Ag4Cl5Na [I4/mmm] was studied in PET-OMat-S (machine-learned potential), where its E_f equals -0.85 eV atom⁻¹.
ZrSn2Se6 [R-3] was studied in r²SCAN+D3(BJ), where its E_f equals -0.75 eV atom⁻¹.